DFT results

In$_{4}$ISe$_{2}$S [Cm] by MACE-MPA-0 (machine-learned potential) (remark: without LO-TO splitting) -> highest phonon wavenumber at q = 0 (without LO–TO splitting) 268 1/cm
ordered HfMo$_{0.5}$W$_{0.5}$Fe$_{4}$ [P3m1] by PET-OMat-S (machine-learned potential) -> E$_{f}$ -0.1 eV per atom
TaW$_{2}$MoN$_{4}$ [P-3m1], -2.4% biaxial strain in the (0001) plane by r²SCAN (remark: doubtful) -> energy difference ΔE with respect to the unstrained lattice 29.00 meV/atom
NaO$_{3}$Cl [P2$_{1}$/m] by rSCAN -> E$_{f}$ -0.8 eV per atom [experiment: NaO3Cl (P213): formation enthalpy -0.7583 eV/atom (298 K)]
Ti2CN [P4/mmm], +2% uniaxial strain along [100] by GFN1-xTB (tight binding) -> atomic volume 10 Å3/atom
HfWN [P31m], +1.6% biaxial strain in the (11-20) plane by r²SCAN -> atomic volume 14 Å3/atom
NbCo$_{2}$ [Fd-3m], on the lattice of NbRu2 by PBEsol -> DOS near E$_{F}$ (about ±0.2 eV) 1.927 states/eV per atom, spin polarization near the Fermi level -9.17 %, highest spin magnetic moment among all atomic sites 1.297 μB
Li$_{7}$Sn$_{2}$ [Cmmm], +1.5% uniaxial strain along [010] by r²SCAN -> DOS near E$_{F}$ (about ±0.4 eV) 0.141 states/eV per atom
TiNiTl [P-62m] by PBEsol -> volumetric mass density 10.82 g/cm^3, average nearest-neighbour interatomic distance 2.644 Å, lattice parameter a 7.238 Å, unit-cell edge length c 3.156 Å, average of the 4 shortest interatomic distances from the Tl site 2.600 Å
CdI2-type MgI$_{2}$, +1.6% biaxial strain in the (0001) plane by LDA (remark: without LO-TO splitting) -> highest phonon wavenumber at q = 0 (without LO–TO splitting) 259 1/cm
Ca3ZnO4 [Pm-3m] by MACE-MPA-0+D3(BJ) (machine-learned potential) -> bulk modulus B 124 GPa
SrHfBi2Sb4 [P4/mmm], +1% biaxial strain in the (001) plane by PBEsol -> lattice parameter a 5.228 Å, unit-cell edge length c 7.982 Å, volumetric mass density 8.913 g/cm^3, average nearest-neighbour interatomic distance 3.224 Å, minimum first-shell distance around Sr 3.433 Å, maximum distance from Sr to its first-shell neighbors 3.991 Å
rhombohedral double perovskite Ba$_{2}$BiTaO$_{6}$, -0.8% biaxial strain in the (0001) plane by r²SCAN -> atomic volume 16 Å3/atom
ReNiP [Pnma] by PBE -> volumetric mass density 12.51 g/cm^3, average nearest-neighbour interatomic distance 2.255 Å, lattice parameter a 5.563 Å, unit cell dimension b 3.801 Å, unit-cell edge length c 6.928 Å, average of the 13 shortest interatomic distances from the Re site 2.716 Å
alpha-MgH2 [P42/mnm], at 4 GPa by PBE -> calculated minimum direct band gap 4.737 eV
HfSi$_{2}$N$_{4}$ [Imma] by r²SCAN -> electron band mass 0.39 m_0